Calculated properties

Calculations on ordered NaTa0.75Nb0.25O3 (space group #229) with DFT (PBEsol) yield an average volume per atom of 12.3 A^3/atom. Calculations on KTiF5 (space group #71) with r²SCAN+D3(BJ)-ATM yield a calculated E_g (direct) of 4.743 eV. With SCAN, we obtain for Na2InGaSe4 (space group I-4) an average volume per atom of 28.2 A^3/atom. With DD-RSH-CAM, we obtain for CaTa2O6 (space group #44) a calculated E_g (direct) of 5.213 eV. Calculations on MgZn2S2Te (space group #44) with PET-MAD-S 1.6 (machine-learned potential) yield a bulk modulus K of 58 GPa. Calculations on r-BN (space group #160) (ε_[11-20] = -2%, uniaxial) with rev-vdW-DF2 yield a total energy per atom referenced to zero strain of 9.705 meV atom⁻¹ and a uniaxial normal stress (compression negative) of -17.55 GPa. Calculations on TiAl2 (space group #65) (sheared by +4.5% between the [100] and [001] axes) with r2SCAN meta-GGA (remark: without LO-TO splitting) yield a highest phonon wavenumber at q = 0 (without LO–TO splitting) of 383 cm⁻¹. With r²SCAN-L, we obtain for Cs2RbWF6 (space group #225) a calculated energy gap of 0.00 eV.